Simulation summary

Task: estimate the HSE06 ΔSCF on r2SCAN+rVV10 geometries result for a C atom (in C7H10HfN; bonded to H, 2 C and Hf; one of 5 alike) of the adsorbed product of the step O-Hf(C5H5)(NMe2)2* → O-Hf(C5H5)(NMeCH2)* + HNMe2 (earlier: HfCp(NMe2)3 binds at O-H and loses NMe2 as HNMe2) on α-cristobalite SiO2(101) with 4.9 single silanols per nm² (coverage 0.61 per nm²) (remark: not checked against measurements; the product may have lower forms).
Answer: C 1s core-level shift (CLS) referenced to the C atom with H, 2 C and Hf neighbors in an isolated HfCp(NMe2)3 molecule -0.02 eV